Calculations on Ta₂Nb₂Ir₅ (Immm) with r2SCAN yield an enthalpy of formation of -0.60 eV per atom.
With PBEsol, we obtain for MgGa₂Te₄ (I422) (remark: without LO-TO splitting) a highest-frequency Γ mode without LO–TO splitting of 231 cm-1.